interstitial Cl in a-InGaZnO$_{4}$ at a reduced density of 4.75 g/cm³, averaged over sites by DD-PBE0 (remark: a learned potential made the glass; not checked against measurements; a lower hop is often missed; one hop doesn't show how mobile it is) → lowest single-hop migration barrier of Cl, charge -1 0.84 eV